InGaZnO4 (R3m) with B on 25% of the In sites (3.1×10²¹ cm⁻³), crystal with Ga and Zn in separate layers, periodic array of neutral dopants, at the undoped r2SCAN lattice, site symmetry m, no spin-orbit coupling
functional: LAK on r²SCAN geometries
remark: not checked against measurements; the host is distorted throughout the cell
calculated bandgap from the top of the filled bands to the bottom of the empty bands in the doped cell, on the sampled k-mesh: 2.106 eV